Computed values

Task: estimate the r2SCAN+rVV10 result for wurtzite GaN doped with 8.33% Dy on the cation sites (zero stress, single Ga44Dy4N48 SQS, monodomain state) (remark: not checked against measurements).
Answer: elastic constant C11 322 GPa, elastic constant C12 136 GPa, elastic constant C13 109 GPa, elastic constant C33 336 GPa and elastic constant C44 86 GPa

Q: What does r2SCAN on r2SCAN+rVV10 geometries give for a surface Ir atom (bonded to H and 9 Ir, and to Si of the adsorbate; 0.2 Å above the adsorbate-free surface's top heavy atom; one of 3 alike) beside reacted SiH3Cl (split into ClSi (on Ir) and 3 × H (on Ir)) on bare (111)-oriented iridium surface (θ = 0.98 nm⁻²) (remark: other products may be lower)?
A: The Bader charge of Ir (ground state) is -0.42 e, the Bader charge of Ir (with the core hole, counting its charge) is -0.54 e and the range of the initial-state Ir 4f7/2 shifts over the like atoms (highest less lowest) is 0.17 eV.

Q: What does r2SCAN give for the V_Sc–C complex in Al3Sc (space group Pm-3m, No. 221) (C adjacent to 4 Al and 1 Sc, including the cost of creating the vacancy, CH4 as C source with H2 as by-product, elemental reservoir for the removed Sc) (remark: not checked against measurements; a site further from the vacancy may bind it more)?
A: The solution energy (without zero-point energy) is 4.91 eV and the solution energy (with zero-point energy) is 4.35 eV.

Task: estimate the PBEsol result for Hf0.5Zr0.5O2 in the orthorhombic Pbcn structure (epitaxially strained to the (001) plane of the polar phase at -1% biaxial strain, in its own lowest-energy orientation, single Hf16Zr16O64 SQS) (remark: not checked against measurements).
Answer: shortest edge of the pseudocubic cell 4.984 Å, middle edge of the pseudocubic cell 5.190 Å and longest edge of the pseudocubic cell 5.667 Å

Task: estimate the harmonic transition-state theory on rev-vdW-DF2 result for Ir(CH2CHCH2)2* + H* → Ir(CH2CHCH2)* + CH3CHCH2* on the Si-terminated IrSi(011) surface (b < a < c) (remark: this method missed its lab check on barriers; the saddle is only one stage's, and another may be higher; DFT didn't follow the whole path).
Answer: log10 of the forward rate constant in s⁻¹ (200 °C, per site at unit coverages) 2.2, log10 of the forward rate constant in s⁻¹ (300 °C, per site at unit coverages) 4.4, log10 of the forward rate constant in s⁻¹ (400 °C, per site at unit coverages) 5.9 and log10 of the backward rate constant in s⁻¹ (300 °C, per site at unit coverages) 0.3

Task: estimate the RPBE//r2SCAN+rVV10 result for the etch step *RuOF2 + *F → RuOF3(g) (the Ru is an adatom, and takes F from the terrace) on Ru(0001) with 1.0 F per nm² on its terrace (1.01 nm² cell) (remark: not checked against measurements; the open-shell product is less sure).
Answer: overall barrier (largest rise from any state to a later one, desorption included) 3.17 eV

Task: estimate the LAK on r2SCAN geometries result for a Zn atom (bonded to 4 O at 1.93 to 1.99 Å) in amorphous mixed oxide of indium, gallium and zinc in the atomic proportions 2:1:3 (quenched structure 1, no defects) (remark: such values missed their lab check; a learned potential made the glass).
Answer: quadrupole coupling C_Q of ⁶⁷Zn -14.6 MHz

Task: estimate the r2SCAN (VASP) result for substitutional Ti solute on the Ge site at a coherent (111) twin boundary in Ge (space group Fd-3m, No. 227) (charge state 0).
Answer: relaxation volume (far from the fault) 7.1 Å³

Task: estimate the HSE06 result for an O vacancy with added NH near the interface of amorphous SiO2 on amorphous InGaZnO4 (5.6 Å into the a-SiO2 from interface 1) (remark: one site in one model; not checked against measurements).
Answer: passivation reaction energy (negative if exothermic) exchanging atoms with N2 molecules and H2 molecules (Fermi level at mid-gap of amorphous InGaZnO4) 1.47 eV and passivation reaction energy (negative if exothermic) from NH3, releasing H2 (Fermi level at mid-gap of amorphous InGaZnO4) 2.58 eV

Q: What does r2SCAN give for off-center substitutional O at the Pd site in Pd2Al3 (space group P-3m1, No. 164) (remark: not checked against measurements)?
A: The formation energy relative to that of O's most stable site (extreme Pd-rich limit, where a native defect costs no energy) is 0.00 eV, the formation energy relative to that of O's most stable site (extreme Al-rich limit, where a native defect costs no energy) is 0.00 eV and the formation energy relative to that of O's most stable site (chemical potentials midway between their two extremes) is 0.00 eV.

Task: estimate the r2SCAN+rVV10//rev-vdW-DF2 result for the reaction SiCl2* → SiCl* + Cl* on Mo(110) (remark: not checked against measurements).
Answer: reaction energy (each species adsorbed separately) -1.50 eV

Q: What does PBEsol ΔSCF on r2SCAN+rVV10 geometries give for a surface Ru atom (bonded to 6 Al and 4 Ru, and to W and Cl of the adsorbate; 0.2 Å above the adsorbate-free surface's top heavy atom; one of 2 alike) beside reacted WCl5 (split into Cl3W (on Al and Ru) and 2 × Cl (on Al and Ru)) on bare RuAl(110) (coverage 1.00 per nm²) (remark: its lab check passed, but had no case like this; its calibration, in a metal, may not carry over; other products may be lower)?
A: The core-level Ru 3d5/2 binding energy (from the Fermi level, calibrated to one measured line) is 279.44 eV.